Simulation summary

## K2InBiI6 in R-3
GGA-PBEsol results
remark: doubtful
ε$_∞$ (isotropic average): 6.683
mean long-wavelength refractive index: 2.585

## AlIn$_2$P$_2$As in P3m1, -3% biaxial strain in the (0001) plane
PET-MAD-S 1.6 (machine-learned potential) results
energy relative to the unstrained structure: 20.28 meV atom⁻¹
average in-plane normal stress (+ tensile, − compressive): -4.591 GPa